First-principles data

Sc substituting for Lu (Sc(Lu)) in InAu₂Lu (Fm3̄m, No. 225) (doped with 25% scandium) was studied in PBE, where its cell parameter a equals 6.901 Å, its average bond length at the dopant site (8 nearest neighbors) equals 2.938 Å and its per-atom volume change ΔV/V0 equals -1.416 %.
Within PBEsol, ZrN (zirconium nitride) (P6₃/mmc, No. 194) (+0.8% biaxial strain in the (0001) plane) is found to have a cell parameter a of 3.190 Å and a cell length c of 5.420 Å.
Within WC, the (110) surface of half-Heusler TiPtGe (F-43m) (10.4 Å film) is found to have a conduction band minimum below the vacuum level of 4.2 eV.
Within PBE, a neutral In-on-Ga antisite (In(Ga)) (site 3 of 4) in AlGa₄InN₆ (P3m1, No. 156) (36-atom supercell) is found to have a calculated maximum bandgap in the neighbourhood of the Fermi energy of 0.902 eV and a calculated HOMO-LUMO gap of 0.902 eV.